At the hybrid DFT (HSE06) level, P on O's site in α-quartz SiO2 (P3221) (net spin 1 μB at charge +4 and 0 μB at charge +3, in a metastable form at charge +3) (remark: it has rearranged away from the named sites; one charge is never the lowest (negative U); a lower electronic state was found; an unsure charge correction; such barriers missed their lab check, and real ones can be far lower) shows a classical hole-capture energy barrier from the crossing of the configuration-coordinate curves, initial charge +3 of 1.01 eV and a ΔE_b for h⁺ capture (Marcus), initial charge state +3 of 0.95 eV.

According to DFT (r2SCAN), an interstitial F atom (F_i) in wurtzite GaN (μ_tot(q = +1) = 0 μB, μ_tot(q = 0) = 1 μB) (remark: one charge is never the lowest (negative U); one vibration describes it poorly; such barriers missed their lab check, and real ones can be far lower) has a classical electron capture barrier at charge +1 from the configuration coordinate diagram of 0.04 eV and a classical hole-capture energy barrier from the crossing of the configuration-coordinate curves, initial charge 0 of 0.52 eV.

According to DFT (r2SCAN), interstitial B in monoclinic HfO2 (P21/c) (net spin 1 μB at charge 0 and 0 μB at charge -1) (remark: one charge is never the lowest (negative U); one vibration describes it poorly; such barriers missed their lab check, and real ones can be far lower) has a classical electron capture barrier at charge 0 from the configuration coordinate diagram of 0.13 eV and an activation barrier for capture of an electron at charge 0, Marcus model of 0.07 eV.

According to HISS, the Sb–Au complex (Sb_Si–Au_Si) in diamond cubic Si (Fd-3m) (μ_tot(q = +1) = 1 μB, μ_tot(q = 0) = 2 μB) (remark: the spin is unsure; the carrier changes its orbital on the way; from an extrapolated curve; such barriers missed their lab check, and real ones can be far lower) has a classical electron capture barrier at charge +1 from the configuration coordinate diagram of 1.71 eV and a classical hole-capture energy barrier from the crossing of the configuration-coordinate curves, initial charge 0 of 0.10 eV.

According to DD-r2SCAN, the vacancy–vacancy complex (V_O–V_In) in monoclinic InGaZnO4 (P2/m) (ordered-cation model, In site coordinated by 6 O at 2.19 Å on average and O site by 3 In and 1 Zn at 2.12 Å on average, total magnetization 1 μB (q = +2) and 2 μB (q = +1), q = +1 in a metastable geometry) (remark: one charge is never the lowest (negative U); from an extrapolated curve; such barriers missed their lab check, and real ones can be far lower) has a classical electron capture barrier at charge +2 from the configuration coordinate diagram of 0.05 eV, an activation barrier for capture of an electron at charge +2, Marcus model of 0.07 eV and a ΔE_b for h⁺ capture (Marcus), initial charge state +1 of 1.72 eV.

At the HISS level, Ir on Si's site in 4H-SiC (P63mc) (on the hexagonal site of Si, net spin 1 μB at charge 0 and 2 μB at charge -1) (remark: from an extrapolated curve; such barriers missed their lab check, and real ones can be far lower) shows a classical electron capture barrier at charge 0 from the configuration coordinate diagram of 0.45 eV.

According to DD-r2SCAN, Zn on the Si site (Zn_Si) in β-Si3N4 (μ_tot(q = -1) = 1 μB, μ_tot(q = -2) = 0 μB) (remark: from an extrapolated curve; such barriers missed their lab check, and real ones can be far lower) has a classical hole-capture energy barrier from the crossing of the configuration-coordinate curves, initial charge -2 of 0.56 eV.

According to HISS, S on the O site (S_O) in α-Al2O3 (μ_tot(q = +1) = 1 μB, μ_tot(q = 0) = 0 μB) (remark: one charge is never the lowest (negative U); such barriers missed their lab check, and real ones can be far lower) has a classical hole-capture energy barrier from the crossing of the configuration-coordinate curves, initial charge 0 of 0.24 eV and a ΔE_b for h⁺ capture (Marcus), initial charge state 0 of 0.19 eV.